First-principles data

## Al9Ni6ScTb2 (space group P6/mmm, #191)
r2SCAN results
remark: 4f moments left out
net magnetic moment: 0.00 μB/atom

## CuLi2Si2 (space group I41/amd, #141), spin-orbit: if heavy
anisotropic Eliashberg theory in r2SCAN results
superconducting temperature by anisotropic Eliashberg theory in r2SCAN, with any correction for spin-orbit coupling: 0.0 K

## RhSm2Ca5 (space group C2/m, #12)
r2SCAN results
ratio of the second-greatest to the greatest of the three principal plasma energies: 0.90
share of sunlight that a flat surface absorbs: 38 %
transmittance of daylight through a film 10 nm thick: 50 %
plasmonic quality −ε1/ε2 at 633 nm: 0.80
reflectance at 633 nm: 60 %
contrast of the reflectance between polarisations at 633 nm: 13 points

## VGaO4 (space group Pc, #7)
r2SCAN results
remark: without LO-TO splitting
highest zone-center phonon frequency: 1015 cm-1

## HfNb2O7 (space group C2/c), (010) surface
r2SCAN results
surface energy: 1.08 J/m2

## VSnMgO3F3 (space group Pmn21, #31), temperature: 300
Boltzmann equation in PET-OMat, on a structure that the potential relaxed and DFT didn't results
share of the lattice thermal conductivity that is tunnelling between modes at 300 K by the Boltzmann equation in a learned potential: 6.45 %
share of the heat-carrying phonons' scattering that is by four-phonon collisions at 300 K by the Boltzmann equation in a learned potential: 6.1 %
free path beyond which half of the heat is carried at 300 K by the Boltzmann equation in a learned potential: 21.2 nm
lattice thermal conductivity along a at 300 K by the Boltzmann equation in a learned potential: 13.34 W/(m K)
lattice thermal conductivity along b at 300 K by the Boltzmann equation in a learned potential: 4.49 W/(m K)
lattice thermal conductivity along c at 300 K by the Boltzmann equation in a learned potential: 7.71 W/(m K)

## Rh2Te5 (space group P-1, #2)
r2SCAN+rVV10 results
bulk modulus: 73 GPa

## CuSbTeSe (space group Pnma, #62), temperature: 300
derived from AMSET without the carriers' screening of phonons (r2SCAN's bands fitted to HSE06's, with spin-orbit coupling), and from the phonons' Boltzmann equation (r2SCAN+rVV10) results
peak figure of merit with electrons at 600 K for the lattice scaled from 300 K: 1.13